First-principles data

According to r2SCAN on r2SCAN+rVV10 geometries, a surface Hf atom (bonded to 4 O and 2 F, and to C of the adsorbate; 1.1 Å below the adsorbate-free surface's top heavy atom) beside intact adsorbed SiMe3(NHSiMe3) on fluorinated (001) surface of monoclinic HfO₂ with a bridging F coverage of 7.6 nm⁻² (θ = 0.95 nm⁻²) (remark: one of several forms of this termination; the surface is metastable, as it has a lower form; less sure, as electrons probably drifted into a level that the hole pulls down) has a Bader charge of Hf with the core hole (hole charge included) of 2.78 e.